G0W0@r²SCAN gives TiNb$_{6}$MoO$_{20}$ (Pm) a computed band gap by G0W0 of 3.38 eV.
G0W0@r²SCAN gives CrW$_{2}$O$_{9}$ (P$\bar{1}$) a computed band gap by G0W0 of 3.68 eV.
G0W0@r²SCAN gives beta-strontium orthosilicate a computed band gap by G0W0 of 7.59 eV.
G0W0@r²SCAN gives CaY8MgSi6O26 (P3) a computed band gap by G0W0 of 7.11 eV.
G0W0@r²SCAN predicts that BaTiN2 (P4/nmm) has a computed band gap by G0W0 of 1.85 eV.
G0W0@r²SCAN gives BiMoO4Cl (Pca21) a computed band gap by G0W0 of 3.88 eV.
G0W0@r²SCAN gives Al$_{2}$Si$_{9}$C$_{9}$O$_{4}$ (P3m1) a computed band gap by G0W0 of 1.97 eV.
G0W0@r²SCAN predicts that AgCO2 (P21/c) has a computed band gap by G0W0 of 4.40 eV.
G0W0@r²SCAN predicts that NaYTe$_{2}$ (R$\bar{3}$m) has a computed band gap by G0W0 of 2.43 eV.
G0W0@r²SCAN predicts that ScAlTeO6 (P42nm) has a computed band gap by G0W0 of 5.11 eV.
G0W0@r²SCAN gives Cs$_{2}$Li$_{4}$O$_{3}$ (I4/mmm) a computed band gap by G0W0 of 4.13 eV.
G0W0@r²SCAN gives Ca4Ta2O9 (P3c1) a computed band gap by G0W0 of 6.32 eV.
G0W0@r²SCAN gives Na$_{2}$(BH$_{4}$)Cl (I4$_{1}$/a) a computed band gap by G0W0 of 9.59 eV.
G0W0@r²SCAN predicts that Cs2GeAs2 (Ibam) has a computed band gap by G0W0 of 1.98 eV.
G0W0@r²SCAN predicts that W$_{2}$Tc$_{2}$O$_{13}$ (P$\bar{1}$) has a computed band gap by G0W0 of 2.65 eV.
G0W0@r²SCAN gives Y$_{3}$O$_{3}$SeF (R$\bar{3}$m) a computed band gap by G0W0 of 4.11 eV.